Simulation summary

- Cl_O defect in a-In-Ga-O (In/Ga = 1/5): HISS (remark: a learned potential made the glass; not checked against measurements; the sites that gave a value needn't be typical) standard deviation over sites of the reaction energy of filling the O vacancy (from ½Cl2, charge +2 when empty and +1 when filled, Fermi level at the conduction band minimum) 0.77 eV
- F_O defect in a-Ga-Zn-O (Ga/Zn = 2/1): DD-PBE0 (remark: a learned potential made the glass; not checked against measurements) standard deviation over sites of the reaction energy of filling the O vacancy (from ½F2, charge 0 when empty and +1 when filled, Fermi level at the conduction band minimum) 0.41 eV, standard deviation over sites of the reaction energy of filling the O vacancy (from ½F2, charge +2 when empty and +1 when filled, Fermi level at the conduction band minimum) 0.47 eV
- Cl on O's site in amorphous InGaZnO4: DD-PBE0 (remark: a learned potential made the glass; not checked against measurements) standard deviation over sites of the reaction energy of filling the O vacancy (from ½Cl2, charge 0 when empty and +1 when filled, Fermi level at the conduction band minimum) 0.64 eV